Simulation summary

formula	system	theory	remark	isotropic ²⁹Si hyperfine parameter A_iso [MHz]	anisotropic HF interaction constant b for ²⁹Si (defined by A∥ = a + 2b) [MHz]
silicon	Y_i, charge 0, spin 3/2, about Td symmetry, nucleus: Si with 4 Si at 2.35 Å, 5.97 Å from the atom with the most spin, mean of 12 alike	DD-PBE0 on HSE06 geometries	the ground state is unsure; probably depends on the cell's size; the isotropic part lacks core polarization	-6.26	-0.20